Simulation summary

Calculations on the (100) twin boundary in monoclinic HfO$_2$ with Si substituted on a Hf site (q = 0, boundary area per solute 1.10 nm²) with DFT-PBEsol (remark: not checked against measurements) yield a segregation energy from a substitutional site in bulk HfO2 (negative if bound) (most stable site) of 0.10 eV.